Calculated properties

a-Al₂O₃ with an OH site density of 7.2 sites/nm², reaction O-H* + MoOF4 → O-MoOF3* + HF at a full inhibitor layer of acetylacetone (enol) (bound by Hacac + OH* → C5H7O2* + H2O; 3.6 per nm²), less one molecule per cell,, surface cell area 1.11 nm², p = 10 Pa / transition-state theory on r2SCAN+rVV10 (remark: not checked against measurements; from a constrained structure, not a true saddle; one patch of a glass that a learned potential made; the slab has a lower form; the top may be a constrained point on the way into the layer; with estimated vibrations) / log10(net TOF / s⁻¹) at 250 °C, without competing reactions: 3.6 / log10(net TOF / s⁻¹) at 400 °C, without competing reactions: 2.6 / log10(net TOF / s⁻¹) at 550 °C, without competing reactions: 2.0
N2O adsorbed on Ru(0001) precovered with 1.3 dmpd per nm², 1.59 nm² cell, dmpd: 2,4-dimethylpentadienyl / rev-vdW-DF2 (remark: this method missed its lab check on clean surfaces) / E_ads (negative if bound): -1.50 eV
ZB AlN containing zirconium dopants on 18.8% of cation sites and compensating cation vacancies at a site fraction of 6.25%, zero stress, one Al₃₆Zr₉N₄₈ special quasirandom structure (SQS) / r2SCAN+rVV10 (remark: not checked against measurements) / ΔE relative to wurtzite: 107.4 meV per formula unit
wurtzite AlN containing 41.7 at.% yttrium relative to total cations, fully relaxed, single Al₂₈Y₂₀N₄₈ SQS, single domain / DFT-HSE06 (remark: not checked against measurements) / C11: 228 GPa / C12: 120 GPa / C13: 121 GPa / C33: 192 GPa / C44: 74 GPa
Mo₂N (I4₁/amd), vacancy-assisted Mn migration, substitutional on the Mo site, paired with V_Mo / optB86b-vdW on r2SCAN geometries (remark: not checked against measurements; the host's order may not be its lowest; the perfect host can distort, which makes this less sure; a lower path may be missing; activation energies built on it missed their lab check) / migration barrier Em (∥ [100]): 2.37 eV / upper limit on the migration energy for diffusion in all three dimensions: 2.57 eV / maximum saddle-point energy of the dopant-moving jumps, with the lowest dopant–vacancy pair as zero: 0.72 eV
atomic O adsorbed on Mo(110) precovered with 1.1 PhEt per nm², 1.75 nm² cell, PhEt: ethylbenzene / r2SCAN+rVV10//rev-vdW-DF2 (remark: the same calculation in rev-vdW-DF2 missed its lab check on clean surfaces; the clean surface's cell may differ in width) / ΔE_ads relative to the clean surface (positive = weaker adsorption): -0.04 eV
the gas-phase reaction Ru(CH2CHCH2)2(cod) → Ru(CH2CHCH2)(cod) + CH2CHCH2, cod: 1,5-cyclooctadiene / PBE0-D3(BJ) (remark: not checked against measurements) / ΔH_rxn at 298 K: 229.1 kJ/mol / ΔrS(298 K, 1 bar): 231 J/(mol K)
the bcc Mo(110) / Pnma Rh2Si(010) junction, listed from the bottom up, matched at 6:1 surface cells, strained by up to 2.4%, each crystal's close-packed rows turned from the last one's by 5° / PBEsol + Landauer transport (remark: the same calculation in r2SCAN missed its lab check on sharp joins of pure metals; an idealized interface) / specific resistance: 2.47 fΩ m² / mean electron reflection probability for incidence from the lower Mo: 79.1 % / average reflection probability of electrons arriving from the overlying Rh₂Si: 48.2 % / area-normalized Landauer conductance: 0.2575 ×10¹⁵ S/m²